First-principles data

According to LAK on r²SCAN geometries, a Zn atom (bonded to 5 O; to 4 O without the defect; 3.16 Å from the defect) at interstitial H (charge -1; as a hydroxyl; nearest metals Ga at 2.2 Å, Ga at 2.5 Å, Ga at 2.7 Å, Zn at 2.8 Å and In at 3.0 Å) in amorphous InGaZnO4 (a-InGaZnO4) (remark: such values missed their lab check; a learned potential made the glass; metals trap two of the electrons, and in HSE06 such forms are almost never as stable as charge +1; includes a lasting rearrangement of the glass) has a ⁶⁷Zn quadrupolar coupling constant C_Q of 16.6 MHz.